Simulation summary

tetragonal La2Mn4AlGa3C2 (I4mm, no. 107) by MACE-MPA-0 (machine-learned potential) → formation energy -0.38 eV/atom